First-principles data

Crystal, Space group, System, Method, Remark, ¹⁷O Fermi contact term [MHz], Anisotropic ¹⁷O hyperfine coupling constant b (A∥ = a + 2b) [MHz]
polar orthorhombic HfO2, #29, "Zr incorporated on the Hf sublattice neighboring Ta incorporated on the Hf sublattice, charge -1, spin 1, about C1 symmetry, nucleus: O with 2 Hf at 2.03 to 2.10 Å and 1 Zr at 2.16 Å, 3.56 Å from the atom with the most spin", r2SCAN on HSE06 geometries, the electron may be partly the host's own; in a test radical the isotropic part was over 25% off the all-electron value, -6.38, -1.40
α-Al2O3, R-3c, "Hf on Al's site next to N on O's site, charge +1, spin 1/2, about C1 symmetry, nucleus: O with 4 Al at 1.87 to 2.01 Å, 2.73 Å from the atom with the most spin", r2SCAN on HSE06 geometries, in a test radical the isotropic part was over 25% off the all-electron value, -5.01, -3.99